Meep, on r2SCAN with the gap of HSE06 gives Y2ZnS4 [Pnma] an efficiency η of a metalens zone (λ = 365 nm) of 87.3 %.
an index that was given by hand predicts that ilmenite-type TlSbO3 (gap: HSE06, wavelength: 365, pitch: 164, height: 292) (remark: with an index that was given by hand) has an efficiency η of a metalens zone (λ = 365 nm) of 76 %, a thin-film refractive index (n) at λ = 365 nm of 2.30 and a film k at 365 nm of 0.00.
Meep, on r2SCAN with the gap of HSE06 predicts that orthorhombic calcium zirconium trioxide [Pnma, No. 62] has an efficiency η of a metalens zone (λ = 365 nm) of 61.4 %.
Meep, on r2SCAN with the gap of HSE06 gives Mg2ZnS3 [Cmc21] an efficiency η of a metalens zone (λ = 365 nm) of 74.4 %.
Meep, on r2SCAN with the gap of HSE06 gives Ag2SiO3 (silver metasilicate) [P2_12_12_1, No. 19] an efficiency η of a metalens zone (λ = 365 nm) of 47.4 %.
Meep, on r2SCAN with the gap of HSE06 predicts that AlSbO3 [R-3, No. 148] has an efficiency η of a metalens zone (λ = 365 nm) of 61.6 %.
an index that was given by hand predicts that Na4Sr2SiAs4 [Cc, No. 9] (gap: HSE06, wavelength: 365, pitch: 164, height: 292) (remark: with an index that was given by hand) has an efficiency η of a metalens zone (λ = 365 nm) of 12.2 %, a thin-film refractive index (n) at λ = 365 nm of 3.00 and a film k at 365 nm of 1.20.
Meep, on r2SCAN with the gap of HSE06 predicts that Tl3AsO4 [P63] has an efficiency η of a metalens zone (λ = 365 nm) of 82.7 %.
Meep, on r2SCAN with the gap of G₀W₀@r2SCAN predicts that Ba3Ge6O9N4 [P3, No. 143] (gap: G0W0, wavelength: 365, pitch: 164, height: 292) has an efficiency η of a metalens zone (λ = 365 nm) of 39 %.
Meep, on r2SCAN with the gap of G₀W₀@r2SCAN gives Ba3Si6O9N4 [P3] (gap: G0W0, wavelength: 365, pitch: 164, height: 292) an efficiency η of a metalens zone (λ = 365 nm) of 31 %.
Meep, on r2SCAN with the gap of HSE06 gives Ca16Zr9Ta7O41N7 [P1, No. 1] an efficiency η of a metalens zone (λ = 365 nm) of 79.6 %.
Meep, on r2SCAN with the gap of HSE06 gives Y3GaO6 [Cmc2_1, No. 36] an efficiency η of a metalens zone (λ = 365 nm) of 51 %.
Meep, on r2SCAN with the gap of HSE06 predicts that pyrochlore La2Ti2O7 [Fd-3m] has an efficiency η of a metalens zone (λ = 365 nm) of 85.3 %.
Meep, on r2SCAN with the gap of HSE06 gives double perovskite tricalcium tellurate an efficiency η of a metalens zone (λ = 365 nm) of 42 %.
Meep, on r2SCAN with the gap of HSE06 gives double perovskite strontium magnesium tungstate [I4/m, No. 87] an efficiency η of a metalens zone (λ = 365 nm) of 71.2 %.
Meep, on r2SCAN with the gap of HSE06 gives Ge2ON2 [Cmc2_1, No. 36] an efficiency η of a metalens zone (λ = 365 nm) of 51.5 %.
Meep, on r2SCAN with the gap of HSE06 gives ilmenite potassium metaantimonate an efficiency η of a metalens zone (λ = 365 nm) of 35.1 %.
Meep, on r2SCAN with the gap of G₀W₀@r2SCAN gives MgBe2As2 [P-3m1] (gap: G0W0, wavelength: 365, pitch: 164, height: 292) an efficiency η of a metalens zone (λ = 365 nm) of 78.1 %.
Meep, on r2SCAN with the gap of HSE06 predicts that Sc3GaO6 [Ia-3, No. 206] has an efficiency η of a metalens zone (λ = 365 nm) of 60.2 %.
Meep, on r2SCAN with the gap of HSE06 gives Lu3AlO6 [R-3] an efficiency η of a metalens zone (λ = 365 nm) of 49.4 %.
Meep, on r2SCAN with the gap of HSE06 gives Ga2SiSe [I-42d, No. 122] an efficiency η of a metalens zone (λ = 365 nm) of 11.2 %.
Meep, on r2SCAN with the gap of HSE06 gives bridgmanite (magnesium metasilicate) [Pnma, No. 62] an efficiency η of a metalens zone (λ = 365 nm) of 33.3 %.